At the DFT-PBE level, monoclinic PbGe$_{4}$SiN$_{8}$ in C2/m, #12 shows an effective mass of electrons of 0.17 m_0.

At the PW91 level, cubic Sn$_{3}$N$_{4}$ in I$\bar{4}$3d, #220 (remark: doubtful: the gap is so narrow that the bands may be inverted) shows an effective mass of electrons of 0.13 m_0.

According to r2SCAN+D3(BJ), monoclinic ordered In$_{0.75}$Ga$_{0.25}$Te$_{0.375}$Se$_{0.625}$ in Pm, #6 has an effective mass of electrons of 0.12 m_0.

According to GFN1-xTB (tight binding), 27R-SiC (+0.5% (0001) biaxial strain) has an effective mass of electrons of 0.58 m_0. When unstrained SiC (α, wurtzite, P63mc) is measured, the electron mass is 0.6 m_e.

According to DFT (r2SCAN), cubic perovskite CaSnO$_{3}$ in Pm$\bar{3}$m, #221 has an effective mass of electrons of 0.24 m_0.

According to DFT-PBE, tetragonal ordered PbHf$_{0.5}$Ti$_{0.5}$O$_{3}$ in P4/mmm, #123 has an effective mass of electrons of 0.28 m_0.

According to DFT-PBEsol, trigonal SnSi$_{5}$C$_{6}$ in P3m1, #156 has an effective mass of electrons of 0.41 m_0.

According to DFT (LDA), orthorhombic ordered PbZr$_{0.5}$Ti$_{0.5}$O$_{3}$ in Pmm2, #25 (under biaxial strain of +4.5% in the (001) plane, other dimensions fixed) (remark: doubtful: the cells may differ in a second way, such as a distortion that only some of them made, so their differences needn't come from the stated change) has an effective mass of electrons of 0.36 m_0.

At the GLLB-SC level, orthorhombic ordered Sn$_{0.75}$Si$_{0.25}$O$_{2}$ in Cmmm, #65 (under biaxial strain of +3% in the (100) plane, other dimensions fixed) shows an effective mass of electrons of 0.24 m_0.

According to DFT (LDA), rhombohedral ordered Ga$_{0.2}$Al$_{0.8}$Sb in R3m, #160 (+0.75% (0001) biaxial strain) has an effective mass of electrons of 0.07 m_0.

At the DFT-PBEsol level, In3Al2GaN6 in P31m shows an effective mass of electrons of 0.12 m_0.

At the rev-vdW-DF2 level, monoclinic ZrSSe in C2/m, #12 (remark: doubtful) shows an effective mass of electrons of 0.46 m_0.

At the DFT (r2SCAN) level, monoclinic ordered Al$_{1.5}$Ga$_{0.5}$O$_{3}$ in Cm, #8 (-4.5% (010) biaxial strain) shows an effective mass of electrons of 0.38 m_0.

At the DFT (r2SCAN) level, tetragonal Sr$_{2}$AlNbO$_{6}$ in P4/mmm, #123 (-3% (100) biaxial strain) (remark: doubtful) shows an effective mass of electrons of 0.43 m_0.

At the DFT (r2SCAN) level, PbCaO2 in Pmma shows an effective mass of electrons of 0.27 m_0.

At the DFT-PBEsol level, Sc2InGaO6 in R3 (+2% biaxial strain in the (11-20) plane, other dimensions held) shows an effective mass of electrons of 0.45 m_0.